Calculated properties

HSE06@PBE gives BAl3As2P2 (space group Pm) a calculated band-gap energy of 1.40 eV. GW (G0W0 from PBE) gives AlB5N6 (space group P3m1) ((10-10) biaxial strain, ε = -1.2%) a calculated band-gap energy of 4.96 eV. HISS gives Zr2W2N3 (space group C2/m) (+1.6% strain along [100], no Poisson relaxation) a calculated band-gap energy of 0.00 eV. DFT (LDA) predicts that KInP2S7 (space group C2) (at 0.5 GPa) has a calculated band-gap energy of 1.99 eV. hybrid DFT (HSE06) predicts that ZnLuAlSe4 (space group I-4) has a calculated band-gap energy of 3.38 eV. DFT (r2SCAN) gives TiTaCo4Ag2 (space group P-4m2) (remark: doubtful) a calculated band-gap energy of 0.00 eV. WC gives LaY3Co2In2 (space group Cm) (+1% biaxial strain in the (001) plane) a calculated band-gap energy of 0.00 eV. hybrid DFT (HSE06) predicts that Ca4As2HBr (space group R-3m) (R-3m ordered phase, 40% dissimilar pairs) has a calculated band-gap energy of 2.13 eV. hybrid DFT (HSE06) predicts that Si2S3 (space group P-31m) has a calculated band-gap energy of 0.00 eV. hybrid DFT (HSE06) gives Ni9GeSb2 (space group P4/mmm) (ε_[001] = -2%, uniaxial) a calculated band-gap energy of 0.00 eV. vdW-DF3-opt2 gives Rb2LaReN4 (space group I-4) (pressurized to 1 GPa) a calculated band-gap energy of 1.87 eV. TPSS gives Cs2InCl5 (space group P4/mmm) (-1% uniaxial strain along [100]) a calculated band-gap energy of 3.32 eV.